{"formula": "RuPtAg", "sg": "P4/nmm", "xc": "r2SCAN", "unscreened plasma energy of the conduction electrons [eV]": 6.45, "smallest principal value of unscreened ħω_p [eV]": 4.15, "Q_LSP (−ε′/ε″) at 633 nm": 0.68, "solar absorptance αs (opaque) [%]": 24, "visible light transmission (VLT) through a 10 nm film [%]": 13, "width of the energy range where the principal components of Re ε differ in sign [eV]": 0.00}
{"formula": "CaAgAl₂", "sg": "R3̄m", "xc": "r2SCAN", "unscreened plasma energy of the conduction electrons [eV]": 4.48, "smallest principal value of unscreened ħω_p [eV]": 3.83, "energy of the lowest plasmon mode [eV]": 12.47, "Q_LSP (−ε′/ε″) at 633 nm": 0.43, "solar absorptance αs (opaque) [%]": 35, "visible light transmission (VLT) through a 10 nm film [%]": 26}
{"formula": "Sc5ZrAg4", "sg": "P4/mmm", "xc": "r2SCAN", "unscreened plasma energy of the conduction electrons [eV]": 3.83, "smallest principal value of unscreened ħω_p [eV]": 2.62, "energy of the lowest plasmon mode [eV]": 11.62, "Q_LSP (−ε′/ε″) at 633 nm": 0.30, "solar absorptance αs (opaque) [%]": 41, "visible light transmission (VLT) through a 10 nm film [%]": 41}
{"formula": "SrAg₄Sn₂", "sg": "P4₂/mnm", "xc": "r2SCAN", "unscreened plasma energy of the conduction electrons [eV]": 4.20, "smallest principal value of unscreened ħω_p [eV]": 3.80, "energy of the lowest plasmon mode [eV]": 10.69, "Q_LSP (−ε′/ε″) at 633 nm": 0.24, "solar absorptance αs (opaque) [%]": 37, "visible light transmission (VLT) through a 10 nm film [%]": 27}
{"formula": "Sc3MgS", "sg": "Pm-3m", "xc": "r2SCAN", "unscreened plasma energy of the conduction electrons [eV]": 2.57, "energy of the lowest plasmon mode [eV]": 8.05, "solar absorptance αs (opaque) [%]": 50, "visible light transmission (VLT) through a 10 nm film [%]": 30, "mean imaginary part of the interband dielectric function from 800 to 2500 nm": 22}
{"formula": "Au₅GeSb₄", "sg": "I4/mmm", "xc": "r2SCAN", "unscreened plasma energy of the conduction electrons [eV]": 8.98, "smallest principal value of unscreened ħω_p [eV]": 8.36, "energy of the lowest plasmon mode [eV]": 9.77, "Q_LSP (−ε′/ε″) at 633 nm": 1.2, "solar absorptance αs (opaque) [%]": 16, "visible light transmission (VLT) through a 10 nm film [%]": 16}
{"formula": "NdPdGe₂", "sg": "Cmcm", "xc": "r2SCAN", "unscreened plasma energy of the conduction electrons [eV]": 4.59, "smallest principal value of unscreened ħω_p [eV]": 3.31, "energy of the lowest plasmon mode [eV]": 15.38, "solar absorptance αs (opaque) [%]": 42, "visible light transmission (VLT) through a 10 nm film [%]": 27, "width of the energy range where the principal components of Re ε differ in sign [eV]": 0.00}
{"formula": "ScZrAu₂", "sg": "P4/mmm", "xc": "r2SCAN", "unscreened plasma energy of the conduction electrons [eV]": 4.69, "smallest principal value of unscreened ħω_p [eV]": 3.04, "energy of the lowest plasmon mode [eV]": 12.15, "Q_LSP (−ε′/ε″) at 633 nm": 0.51, "solar absorptance αs (opaque) [%]": 42, "visible light transmission (VLT) through a 10 nm film [%]": 46}
{"formula": "Ca₄PtN", "sg": "C2/c", "xc": "r2SCAN", "unscreened plasma energy of the conduction electrons [eV]": 2.34, "smallest principal value of unscreened ħω_p [eV]": 1.37, "energy of the lowest plasmon mode [eV]": 10.27, "Q_LSP (−ε′/ε″) at 633 nm": 0.23, "solar absorptance αs (opaque) [%]": 56, "visible light transmission (VLT) through a 10 nm film [%]": 61}
{"formula": "HoCuGe", "sg": "P63/mmc", "xc": "r2SCAN", "unscreened plasma energy of the conduction electrons [eV]": 2.86, "smallest principal value of unscreened ħω_p [eV]": 1.89, "energy of the lowest plasmon mode [eV]": 15.11, "Q_LSP (−ε′/ε″) at 633 nm": 0.31, "solar absorptance αs (opaque) [%]": 46, "visible light transmission (VLT) through a 10 nm film [%]": 33}
{"formula": "YNi₃As₂", "sg": "P3̄m1", "xc": "r2SCAN", "unscreened plasma energy of the conduction electrons [eV]": 4.87, "smallest principal value of unscreened ħω_p [eV]": 4.29, "energy of the lowest plasmon mode [eV]": 18.28, "solar absorptance αs (opaque) [%]": 45, "visible light transmission (VLT) through a 10 nm film [%]": 38, "width of the energy range where the principal components of Re ε differ in sign [eV]": 0.00}
{"formula": "MgNi₆As₃P", "sg": "P6̄m2", "xc": "r2SCAN", "unscreened plasma energy of the conduction electrons [eV]": 3.51, "smallest principal value of unscreened ħω_p [eV]": 3.11, "energy of the lowest plasmon mode [eV]": 19.47, "Q_LSP (−ε′/ε″) at 633 nm": 0.06, "solar absorptance αs (opaque) [%]": 43, "visible light transmission (VLT) through a 10 nm film [%]": 33}
{"formula": "TaWMoCr", "sg": "F4̄3m", "xc": "r2SCAN", "unscreened plasma energy of the conduction electrons [eV]": 6.36, "energy of the lowest plasmon mode [eV]": 15.69, "solar absorptance αs (opaque) [%]": 37, "visible light transmission (VLT) through a 10 nm film [%]": 17, "mean imaginary part of the interband dielectric function from 800 to 2500 nm": 38}
{"formula": "Mg5AgGa2", "sg": "Pbam", "xc": "r2SCAN", "unscreened plasma energy of the conduction electrons [eV]": 5.96, "smallest principal value of unscreened ħω_p [eV]": 5.41, "energy of the lowest plasmon mode [eV]": 11.96, "Q_LSP (−ε′/ε″) at 633 nm": 1.2, "solar absorptance αs (opaque) [%]": 19, "visible light transmission (VLT) through a 10 nm film [%]": 16}
{"formula": "K₃Ga₂Sb₂", "sg": "Immm", "xc": "r2SCAN+rVV10", "unscreened plasma energy of the conduction electrons [eV]": 1.60, "smallest principal value of unscreened ħω_p [eV]": 0.40, "energy of the lowest plasmon mode [eV]": 0.62, "onset of interband transitions [eV]": 1.68, "transparency bandwidth above the plasmon resonance [eV]": 1.06, "solar absorptance αs (opaque) [%]": 71}
{"formula": "Cu₂AsSe₄", "sg": "P4̄2m", "xc": "r2SCAN", "unscreened plasma energy of the conduction electrons [eV]": 2.79, "energy of the lowest plasmon mode [eV]": 17.98, "solar absorptance αs (opaque) [%]": 66, "visible light transmission (VLT) through a 10 nm film [%]": 60, "width of the energy range where the principal components of Re ε differ in sign [eV]": 0.00, "mean imaginary part of the interband dielectric function from 800 to 2500 nm": 9.9}